{"formula": "4H-carborundum", "case": "Al(Si) center, on the 2b site with 4 C neighbours at a mean 1.89 Å", "xc": "r2SCAN", "Al–C nearest-neighbour bond length for charge 0 [Å]": 1.91, "Al displacement from the ideal lattice site, charge state 0 [Å]": 0.19}